C38H36 (P-1, No. 2) by r2SCAN + SOC → valence-band spin-splitting energy 0.00 meV, valence-band spin-splitting strength α_v 0.00 eV Å, SOC-induced conduction-band spin splitting 0.00 meV, conduction band spin splitting parameter α_c 0.00 eV Å
ScZn3P3 (P6_3/mmc, No. 194) by r2SCAN → bulk-to-shear modulus ratio 1.74, compressional wave velocity 5.95 km/s, shear-wave speed c_s 3.39 km/s, average elastic wave velocity v_m 3.77 km/s, characteristic Debye temperature Θ 426 K, minimum lattice thermal conductivity 1.0 W/(m K)
CoMnWO6 (P-31c, No. 163) by r2SCAN+U shifted to the HSE06 gap → index of refraction at 589 nm for light polarized perpendicular to the c-axis 2.69, refractive index along the c axis at 589 nm 2.46
NiAgSb4 (P2_1/c, No. 14) by r2SCAN → per-atom electron population of the occupied Ni(3d) states 8.9, centre of gravity of the occupied Ni 3d states with respect to the Fermi energy -2.41 eV, per-atom electron population of the occupied Ag(4d) states 9.7, centre of gravity of the occupied Ag 4d states with respect to the Fermi energy -5.53 eV, per-atom electron population of the occupied Sb(5s) states 1.8, centre of gravity of the occupied Sb 5s states with respect to the Fermi energy -9.31 eV
La3Cu2 (P4/mbm, No. 127) by r2SCAN → cell volume per atom 26.9 Å^3/atom
CsAgBaBr4 (P2_1/m, No. 11) by r2SCAN + SOC → SOC-corrected r2SCAN band gap 3.46 eV
RbVP2O7 (P2_1/c, No. 14) by r2SCAN+U → bulk modulus 61 GPa
Sr2Ga7Si (P-4m2) by r2SCAN → elastic shear modulus 29.8 GPa, elastic modulus 76.5 GPa, ν 0.29, mass density 5.51 g cm⁻³, bulk modulus under hydrostatic loading 59.4 GPa, universal anisotropy factor A_U 1.5